Calculated properties

- isolated neutral S–Nb diatomic system, energetically lowest electronic state obtained: scalar-relativistic r²SCAN gap from the lowest to the next electron configuration found with the atoms 0.8 Å apart 0.55 eV, gap from the lowest to the next electron configuration found with the atoms 0.9 Å apart 0.11 eV, gap from the lowest to the next electron configuration found with the atoms 1 Å apart 0.36 eV, gap from the lowest to the next electron configuration found with the atoms 1.1 Å apart 0.51 eV, gap from the lowest to the next electron configuration found with the atoms 1.2 Å apart 0.31 eV, gap from the lowest to the next electron configuration found with the atoms 1.3 Å apart 0.85 eV